Computed values

[DFT (PBEsol)] rutile SnO2 (P42/mnm), interstitial F, in the lowest form on its migration path (remark: a rival form or path lies close; not checked against measurements): Ω_rel for q = +1 with EF at the valence-band maximum = 6.4 Å^3, V_rel (q = +1, EF = CBM) = 15.0 Å^3
[B2GP-PLYP-D3(BJ)//ωB97X-D3(BJ)] gaseous SiMe2(NC4H8), name: dimethyl(pyrrolidino)silicon (remark: not checked against measurements): ionization energy without geometry relaxation = 6.30 eV, IE_ad = 5.23 eV, EA_vert = 0.20 eV, adiabatic electron affinity (AEA) = 0.76 eV, first VDE of the corresponding monoanion = 1.53 eV
[rev-vdW-DF2] elementary step AlHCl* → AlCl* + H* at the Al/Ir-terminated (110) surface of IrAl: length of the breaking Al-H bond in the transition state = 2.92 angstrom, magnitude of the TS imaginary frequency with the slab atoms held fixed = 376 cm^-1, q_Bader(ads) at the TS = 1.02 e, zero-point energy correction to the forward activation energy = -0.05 eV
[RPA+rSE@PBEsol//r2SCAN+rVV10] MeNH2 adsorbed on hydroxylated monoclinic ZrO2(-111), with 4.5 bridging OH per nm², non-dissociative adsorption, θ = 0.75 nm⁻² (remark: not checked against measurements; a bond of the surface opens): ΔE_ads (negative means binding) = -1.27 eV